According to DFT-r2SCAN, tetragonal YIrFeB2 [#119] has an electronic DOS in a window of about ±0.2 eV centered on the Fermi energy of 0.356 states/eV per atom.